[r²SCAN] Ge1 Mo2 Si3 V4 Zr2 (space group C2): average volume per atom = 15.2 Å³ per atom